Calculated properties

AgCuZnTiSe4 (No. 82)
functional: PBEsol
enthalpy of formation: -0.53 eV atom⁻¹

Sr2N2H (No. 15)
functional: PBEsol
enthalpy of formation: -0.64 eV atom⁻¹

zirconium molybdenum niobium nitride (ZrMoNbN3) (No. 156)
functional: r2SCAN
enthalpy of formation: -1.06 eV atom⁻¹

YHBrI (No. 186)
functional: rVV10
enthalpy of formation: -1.62 eV atom⁻¹